{"formula": "MgKAs", "sg": "P6_3mc", "xc": "GGA-PBE", "calculated minimum direct band gap [eV]": 0.395}